First-principles data

* sapphire (Al2O3), scandium incorporated on the aluminum sublattice, charge +1, spin 1/2, about C1 symmetry, nucleus: Al with 6 O at 1.82 to 1.99 Å, 1.86 Å from the atom with the most spin: r2SCAN on HSE06 geometries aluminum-27 nuclear quadrupole coupling eQV_zz/h -2.86 MHz, Voronoi atomic spin population ρ -0.007 electrons
* wurtzite AlN [P63mc], Hf on Al's site next to Ti on Al's site, charge +1, spin 1/2, about Cs symmetry, nucleus: Al with 4 N at 1.87 to 1.91 Å, 2.96 Å from the atom with the most spin, mean of 2 alike: DD-PBE0 on HSE06 geometries aluminum-27 nuclear quadrupole coupling eQV_zz/h 3.63 MHz, Voronoi atomic spin population ρ 0.003 electrons